With HSE, we obtain for P on Al's site in wurtzite AlN in P63mc a distance from the P atom to its nearest neighbour, N (charge +2) of 1.69 Å, a displacement of the P atom from the lattice site (charge +2) of 0.01 Å, a distance from the P atom to its nearest neighbour, N (charge 0) of 1.77 Å, a displacement of the P atom from the lattice site (charge 0) of 0.08 Å, a distance from the P atom to its nearest neighbour, N (charge -2) of 1.83 Å and a displacement of the P atom from the lattice site (charge -2) of 0.58 Å.
With HSE, we obtain for a P dopant on a C site (P_C) in Si2CN4 in Aea2, No. 41 (remark: this charge state isn't settled) a distance from the P atom to its nearest neighbour, N (charge -3) of 1.57 Å and a displacement of the P atom from the lattice site (charge -3) of 1.20 Å.